DFT results

Q: What does r2SCAN+rVV10 give for Ti4CoZn3 (space group P4/mmm) (remark: doubtful: a missing or small moment may come from starting with too little spin, or none)?
A: The density of states within about 0.4 eV of the Fermi energy is 0.824 states/eV per atom.